First-principles data

O_i in the interface region of Al2O3 on Ga-terminated GaAs(001), 1.0 Å into the amorphous Al2O3 from interface 2, the lower cation-terminated (001) face of GaAs against Al2O3, bonded to 1 Al + 2 Ga at charge +2, bonded to 1 Al + 2 Ga at charge -2 by r²SCAN (remark: one site in one model; shallow levels aren't counted; includes a wider rearrangement of the stack; the defect moves or rebonds away from this site) → most stable defect charge state with the Fermi energy at the valence-band maximum of GaAs 0.00 e, q (E_F at GaAs CBM) -2 e
H interstitial near the HfO2/GaAs(110) interface, 6.2 Å into the GaAs from interface 2, the lower (110) face of GaAs against HfO2, bonded to 1 As + 1 Ga at charge +1, bonded to 1 Ga at charge -1 by TASK (remark: one site in one model; shallow levels aren't counted; its depth differs with its charge) → most stable defect charge state with the Fermi energy at the valence-band maximum of GaAs 1 e, q (E_F at GaAs CBM) -1 e